Task: estimate the PBEsol result for Na2AlGaS4 (I-4).
Answer: incompressibility 36 GPa

Q: What does HSE06 give for SrLaIr (P3m1)?
A: The incompressibility is 25 GPa.

Q: What does PBEsol give for Cu2AlInW4O16 (C2)?
A: The incompressibility is 150 GPa.

Q: What does PBEsol give for Ti2AgAl3 (Cmmm, no. 65)?
A: The incompressibility is 119 GPa.